First-principles data

Q: What does ωB97M(2) with measured sublimation enthalpies and rev-vdW-DF2's formation energy of the solid give for the reaction ScCp2Cl(g) + 5 Al(CH3)3(g) + 1/2 H2(g) → Al3Sc(s) + AlCp(g) + AlCl(g) + CpH(g) + 15 CH3(g) (remark: the same calculation in ωB97M-V missed its lab check)?
A: The reaction enthalpy at 298 K is 29.97 eV.

Q: What does ωB97M-V with measured sublimation enthalpies give for the reaction Zn(C2H5)2(g) + 1/2 [RhCl(CO)2]2(g) → Rh(s) + Zn(C2H5)Cl(g) + 1/2 C2H4(g) + 1/2 C2H6(g) + 2 CO(g) (remark: this method missed its lab check)?
A: The reaction enthalpy at 298 K is -0.44 eV.

Task: estimate the ωB97M(2) with measured sublimation enthalpies and rev-vdW-DF2's formation energy of the solid result for the conversion of 5 gaseous Mo(C6H6)2 and 3/2 gaseous Si2H6 into solid Mo5Si3, 10 gaseous C6H6 and 9/2 gaseous H2 (remark: the same calculation in ωB97M-V missed its lab check).
Answer: reaction enthalpy at 298 K -10.32 eV

Task: estimate the ωB97M(2) with measured sublimation enthalpies result for the reaction W((CH3)3CN)2(N(CH3)2)2(g) + 5 chd(g) → W(s) + 5 cyclo[CH2CH2CH2CH2CHCH](g) + 2 CH3C(CH2)CH3(g) + 4 HCN(g) (chd: 1,3-cyclohexadiene) (remark: the same calculation in ωB97M-V missed its lab check).
Answer: reaction enthalpy at 298 K 1.49 eV

Q: What does ωB97M(2) with measured sublimation enthalpies and rev-vdW-DF2's formation energy of the solid give for the reaction MoOCl4(g) + Si2Cl6(g) + 6 H2(g) → MoSi2(s) + 10 HCl(g) + H2O(g) (remark: the same calculation in ωB97M-V missed its lab check)?
A: The reaction enthalpy at 298 K is 2.36 eV.

Task: estimate the ωB97M(2) with measured sublimation enthalpies and rev-vdW-DF2's formation energy of the solid result for the reaction of TaBr5(g) with 9/2 SiH2Cl2(g) to give TaSi2(s), 5/2 SiBr2(g) and 9 HCl(g) (remark: the same calculation in ωB97M-V missed its lab check).
Answer: reaction enthalpy at 298 K 8.93 eV

Q: What does ωB97M-V with measured sublimation enthalpies give for Pt(PF3)4(g) + 4 O3(g) → Pt(s) + 4 POF3(g) + 4 O2(g) (remark: this method missed its lab check)?
A: The reaction enthalpy at 298 K is -17.72 eV.

Q: What does ωB97M-V with measured sublimation enthalpies give for the reaction Ru(CH2CHCHCH2)(PhEt)(g) + 2 CH3OH(g) → Ru(s) + 6 C2H4(g) + 2 CO(g) (PhEt: ethylbenzene) (remark: this method missed its lab check)?
A: The reaction enthalpy at 298 K is 2.71 eV.

Q: What does ωB97M(2) with measured sublimation enthalpies give for the reaction Cu(acac)2(g) + 15 H2O2(g) → Cu(s) + 2 CH2CO(g) + 6 CO2(g) + 20 H2O(g) (acac: acetylacetonate) (remark: the same calculation in ωB97M-V missed its lab check)?
A: The reaction enthalpy at 298 K is -47.51 eV.

Q: What does ωB97M-V with measured sublimation enthalpies give for the reaction Ir(CH2CHCH2)(CO)3(g) + 7/2 H2(g) → Ir(s) + 3 CO(g) + 3 CH4(g) (remark: this method missed its lab check)?
A: The reaction enthalpy at 298 K is -2.12 eV.